formula; space group; method; result; experimental value
RhCo; R-3m; DFT (PBE); "calculated density 10.59 g/cc; avg. NN distance r_NN 2.596 Å; a 2.641 Å; c lattice constant 12.61 Å; average of the 12 shortest interatomic distances from the Rh site 2.619 Å"; -
monoclinic SiSn; No. 15; DFT (r2SCAN); "calculated density 4.960 g/cc; avg. NN distance r_NN 2.490 Å; a 9.956 Å; unit cell dimension b 7.393 Å; c lattice constant 7.147 Å; cell angle beta (conventional cell) 131.6 degrees"; -
trigonal Cd₃Mg₃S₅Se; No. 156; DFT (r2SCAN); "calculated density 3.654 g/cc; avg. NN distance r_NN 2.497 Å; a 4.112 Å; c lattice constant 20.16 Å; average of the 4 shortest interatomic distances from the Mg site 2.500 Å"; -
NaCl-type LaS; -; DFT (PBEsol); "calculated density 5.794 g/cc; avg. NN distance r_NN 2.904 Å; a 5.809 Å; average of the 6 shortest interatomic distances from the La site 2.904 Å"; density = 5.75 g/cm³ (cubic), a = 5.85 Å
trigonal Ge₆O; No. 162; rev-vdW-DF2; "calculated density 6.034 g/cc; avg. NN distance r_NN 2.328 Å; a 5.527 Å; c lattice constant 4.700 Å; mean distance between the Ge site and its first-shell neighbors 2.328 Å"; -
MoTiSi2; R-3m; DFT (PBEsol); "calculated density 5.334 g/cc; avg. NN distance r_NN 2.494 Å; a 3.465 Å; c lattice constant 17.96 Å; average of the 6 shortest interatomic distances from the Mo site 2.489 Å"; -
cubic PbTiO3; Pm-3m; DFT (PBE); "calculated density 8.059 g/cc; avg. NN distance r_NN 2.148 Å; a 3.967 Å; average of the 12 shortest interatomic distances from the Pb site 2.805 Å"; "a = 3.961 Å (cubic perovskite); PbTiO3 (P4mm): density = 7.9 g/cm³ (single crystal)"
trigonal LiPO₂; No. 156; PBE+D3(BJ); "calculated density 2.448 g/cc; avg. NN distance r_NN 1.812 Å; a 3.489 Å; c lattice constant 4.499 Å; average of the 4 shortest interatomic distances from the P site 1.912 Å"; -
S; Pbam; DFT (PBE); "calculated density 1.996 g/cc; avg. NN distance r_NN 1.987 Å; unit cell dimension b 8.871 Å; c lattice constant 2.540 Å; average of the 6 shortest interatomic distances from the S site 2.851 Å"; S (octahedral (orthorhombic), Fddd): density = 2.07 g/cm³ (273 K)
AgP3; Pm-3m; DFT (PBE); "calculated density 5.113 g/cc; avg. NN distance r_NN 2.846 Å; a 4.025 Å; average of the 12 shortest interatomic distances from the P site 2.846 Å"; AgP3 (phase not stated): density = 3.881 g/cm³
hexagonal NiVS₄; No. 187; PBE+D3(BJ); "calculated density 4.069 g/cc; avg. NN distance r_NN 2.292 Å; a 3.242 Å; c lattice constant 10.67 Å; average of the 6 shortest interatomic distances from the Ni site 2.222 Å"; -
TaMo7; P2/m; DFT (PBE); "calculated density 11.04 g/cc; avg. NN distance r_NN 2.727 Å; a 2.763 Å; unit cell dimension b 8.969 Å; c lattice constant 5.258 Å; cell angle beta (conventional cell) 100.0 degrees"; -